Formula & Space group & Theory & Remark & Result \\
\hline
Cs$_2$YZn$_3$F$_{12}$ & R$\bar{3}$m, #166 & r2SCAN & - & average Bader volume of Cs 38.7 Å^3; average Bader volume of Y 12.4 Å^3; average Bader volume of Zn 7.8 Å^3; average Bader volume of F 15.3 Å^3 \\
TlAcTa$_2$O$_7$ & P4/mmm, #123 & r2SCAN & - & average Bader volume of Tl 31.3 Å^3; average Bader volume of Ac 19.3 Å^3; average Bader volume of Ta 9.5 Å^3; average Bader volume of O 14.5 Å^3 \\
TaPd$_6$Cu & P4/mmm, #123 & r2SCAN & - & average Bader volume of Ta 12.6 Å^3; average Bader volume of Pd 15.6 Å^3; average Bader volume of Cu 11.8 Å^3 \\
Ni3InAs & Pmmn & r2SCAN & - & average Bader volume of Ni 11.6 Å^3; average Bader volume of In 18.3 Å^3; average Bader volume of As 15.4 Å^3 \\
LaIrBr & P$\bar{3}$m1, #164 & r²SCAN+rVV10 & - & average Bader volume of La 21.9 Å^3; average Bader volume of Ir 23.8 Å^3; average Bader volume of Br 40.4 Å^3 \\
Ba$_3$GeSe$_4$ & Pmn2$_1$, #31 & r²SCAN+rVV10 & - & average Bader volume of Ba 28.4 Å^3; average Bader volume of Ge 25.9 Å^3; average Bader volume of Se 40.6 Å^3 \\
Li$_2$CaCdSb$_2$ & Pmc2$_1$, #26 & r2SCAN & - & average Bader volume of Li 4.4 Å^3; average Bader volume of Ca 15.2 Å^3; average Bader volume of Cd 25.1 Å^3; average Bader volume of Sb 49.6 Å^3 \\
SnSb3Te6 & Cm & r²SCAN+rVV10 & - & average Bader volume of Sn 23.9 Å^3; average Bader volume of Sb 25.5 Å^3; average Bader volume of Te 37.4 Å^3 \\
CuMg$_2$V$_2$O$_8$ & P2$_1$/c, #14 & r2SCAN & - & average Bader volume of Cu 9.2 Å^3; average Bader volume of Mg 4.7 Å^3; average Bader volume of V 7.4 Å^3; average Bader volume of O 13.8 Å^3 \\
LaPd7O12 & Im-3 & r2SCAN & - & average Bader volume of La 15.8 Å^3; average Bader volume of Pd 12.6 Å^3; average Bader volume of O 10.0 Å^3 \\
YGa$_4$ & Imma, #74 & r2SCAN & - & average Bader volume of Y 16.0 Å^3; average Bader volume of Ga 19.4 Å^3 \\
Na$_3$ScSb$_2$Te$_6$ & C2/m, #12 & r²SCAN+rVV10 & - & average Bader volume of Na 10.2 Å^3; average Bader volume of Sc 12.1 Å^3; average Bader volume of Sb 24.5 Å^3; average Bader volume of Te 45.2 Å^3 \\
Ba$_2$SrSbO$_6$ & Fm$\bar{3}$m, #225 & r2SCAN & - & average Bader volume of Ba 25.0 Å^3; average Bader volume of Sr 14.9 Å^3; average Bader volume of Sb 8.6 Å^3; average Bader volume of O 15.2 Å^3 \\
CrNi$_{14}$Ga & P4/mmm, #123 & r2SCAN & - & average Bader volume of Cr 9.8 Å^3; average Bader volume of Ni 10.9 Å^3; average Bader volume of Ga 10.9 Å^3 \\
AgCrSnCl6 & P312 & r²SCAN+U+rVV10 & - & average Bader volume of Ag 18.9 Å^3; average Bader volume of Cr 9.3 Å^3; average Bader volume of Sn 22.4 Å^3; average Bader volume of Cl 28.2 Å^3 \\
ZnInAsTe & R3m, #160 & r²SCAN+rVV10 & - & average Bader volume of Zn 16.7 Å^3; average Bader volume of In 23.7 Å^3; average Bader volume of As 31.9 Å^3; average Bader volume of Te 40.4 Å^3 \\
NbCuAuZn & P4mm & r2SCAN & - & average Bader volume of Nb 14.9 Å^3; average Bader volume of Cu 13.6 Å^3; average Bader volume of Au 19.6 Å^3; average Bader volume of Zn 12.0 Å^3 \\
Pd12Au6In & R-3 & r2SCAN & - & average Bader volume of Pd 15.4 Å^3; average Bader volume of Au 17.2 Å^3; average Bader volume of In 14.3 Å^3 \\
Hf$_{12}$In$_3$Al & P4/mmm, #123 & r2SCAN & - & average Bader volume of Hf 19.9 Å^3; average Bader volume of In 26.1 Å^3; average Bader volume of Al 21.6 Å^3 \\
HoMoO4F & P21/c & r2SCAN & - & average Bader volume of Ho 12.4 Å^3; average Bader volume of Mo 10.2 Å^3; average Bader volume of O 14.9 Å^3; average Bader volume of F 13.8 Å^3 \\
PtBi3Te & P21/m & r²SCAN+rVV10 & - & average Bader volume of Pt 22.3 Å^3; average Bader volume of Bi 28.1 Å^3; average Bader volume of Te 38.6 Å^3 \\
Sr$_3$Pt$_3$Si & C2/m, #12 & r2SCAN & - & average Bader volume of Sr 20.0 Å^3; average Bader volume of Pt 33.6 Å^3; average Bader volume of Si 14.8 Å^3 \\
K3Ga3As4 & Pnna & r²SCAN+rVV10 & - & average Bader volume of K 22.4 Å^3; average Bader volume of Ga 16.6 Å^3; average Bader volume of As 36.0 Å^3 \\
Mg$_2$Zn$_2$Al & P4/mbm, #127 & r2SCAN & - & average Bader volume of Mg 7.0 Å^3; average Bader volume of Zn 28.0 Å^3; average Bader volume of Al 20.5 Å^3 \\
YAuO$_3$ & P2$_1$/m, #11 & r2SCAN & - & average Bader volume of Y 12.0 Å^3; average Bader volume of Au 16.9 Å^3; average Bader volume of O 11.7 Å^3 \\
CsKFe2Cl8 & C2/m & r²SCAN+U+rVV10 & - & average Bader volume of Cs 38.7 Å^3; average Bader volume of K 22.3 Å^3; average Bader volume of Fe 11.2 Å^3; average Bader volume of Cl 34.2 Å^3 \\
Ti3Fe4Ge2Si2 & Immm & r2SCAN & - & average Bader volume of Ti 10.5 Å^3; average Bader volume of Fe 12.7 Å^3; average Bader volume of Ge 19.9 Å^3; average Bader volume of Si 14.7 Å^3 \\
ZrCoGe & P$\bar{6}$2m, #189 & r2SCAN & - & average Bader volume of Zr 13.8 Å^3; average Bader volume of Co 14.3 Å^3; average Bader volume of Ge 18.9 Å^3 \\
LaYSi & P4/nmm, #129 & r2SCAN & - & average Bader volume of La 28.3 Å^3; average Bader volume of Y 19.3 Å^3; average Bader volume of Si 37.4 Å^3 \\
Ra$_4$CaCu$_2$O$_6$(CO$_3$) & Amm2, #38 & r²SCAN+U & Its Cu is formally divalent, but has no moment here. Opposed spins weren't tried, and may lie lower and have a far wider gap, so this state and its values may be false & average Bader volume of Ra 27.6 Å^3; average Bader volume of Ca 10.8 Å^3; average Bader volume of Cu 15.5 Å^3; average Bader volume of C 3.5 Å^3; average Bader volume of O 14.5 Å^3 \\
P$_5$N$_5$Br$_{10}$ & P$\bar{1}$, #2 & r²SCAN+rVV10 & - & average Bader volume of P 6.6 Å^3; average Bader volume of N 18.0 Å^3; average Bader volume of Br 37.7 Å^3 \\
MnSc$_2$HfS$_6$ & R3, #146 & r2SCAN & - & average Bader volume of Mn 11.8 Å^3; average Bader volume of Sc 10.2 Å^3; average Bader volume of Hf 12.3 Å^3; average Bader volume of S 27.4 Å^3 \\